When the Mg-Ir-Cu-Sn compound Mg<sub>4</sub>IrCuSn<sub>2</sub> (space group #187) is calculated with GGA-PBEsol, the B<sub>0</sub> is 81 GPa. When NaTlSe<sub>2</sub> (sodium thallium selenide) (space group #187) is calculated with SCAN, the ΔH<sub>f</sub> is -0.63 eV per atom. When the Mg-Rh compound MgRh<sub>5</sub> (space group #189) (on the lattice of MgCu5) is calculated with r²SCAN+D3(BJ), the near-Fermi-level density of states (DOS, window half-width ≈ 0.2 eV) is 0.776 states/eV per atom. We ran HSE on Sn<sub>3</sub>Pb<sub>2</sub>Si<sub>3</sub> (tin lead silicide) (space group #156) and found that its ΔH<sub>f</sub> is 0.29 eV per atom. When InCl (indium chloride) (space group #194) is calculated with vdW-DF3-opt1 (remark: without LO-TO splitting), the highest phonon wavenumber at q = 0 (without LO–TO splitting) is 98 cm-1. When BeZn<sub>5</sub>Se<sub>6</sub> (beryllium zinc selenide) (space group #156) is calculated with GGA-PBEsol, the electron effective mass m* is 0.12 m0. When the Sr-Mg-Al-In compound Sr<sub>2</sub>MgAl<sub>2</sub>In (space group #8) is calculated with HSE, the mean atomic volume is 28.0 Å³/atom. When the Ir-Pb-Al compound Ir<sub>3</sub>Pb<sub>2</sub>Al (space group #123) is calculated with HSE (remark: without LO-TO splitting), the highest phonon wavenumber at q = 0 (without LO–TO splitting) is 341 cm-1.